Q: What does r2SCAN+U give for beta-FeSO₄?
A: The ΔHf is -1.64 eV per atom.
Experimentally, FeSO4 (phase not stated) has a formation enthalpy of -928.4 kJ/mol, or -1.604 eV/atom (298 K).

Q: What does r2SCAN+rVV10 give for Y₂TeS₂ (Immm)?
A: The ΔHf is -2.17 eV per atom.

Q: What does r2SCAN+rVV10 give for IrPSe (Pca2₁)?
A: The ΔHf is -0.77 eV per atom.

Q: What does DFT-r2SCAN give for Ir3Ga3P4 (Im-3m)?
A: The ΔHf is -0.42 eV per atom.

Q: What does HSEsol give for famatinite-type Ga₀.₇₅Al₀.₂₅As?
A: The ΔHf is -0.49 eV per atom.

Q: What does r2SCAN+rVV10 give for VCu₃SeS₃ (Pmn2₁)?
A: The ΔHf is -0.57 eV per atom.

Task: estimate the r2SCAN+rVV10 result for rhombohedral GeSb₂Te₄.
Answer: ΔHf -0.10 eV per atom
Experimentally, it has a formation enthalpy of -79.14 kJ/mol (layered tetradymite-like, 298 K, silver-saturated, extrapolated from 455-505 K, EMF of galvanic cells).

Q: What does r2SCAN+U give for NpAcO₄ (R3̄m)?
A: The ΔHf is -3.54 eV per atom.